optB88-vdW//rev-vdW-DF2 predicts that CH₃CH₂CH₂C on Al-terminated γ-TiAl(110) (remark: the same calculation in rev-vdW-DF2 missed its lab check) has a formation energy ΔE_f with respect to gaseous CH₄ and H₂ of 2.55 eV.
rev-vdW-DF2 predicts that Al(CH₃)₂ on Al/Ir-terminated IrAl(110) (remark: this method missed its lab check) has a formation energy with Al(s), CH₄(g) and H₂(g) as reference states of -0.48 eV.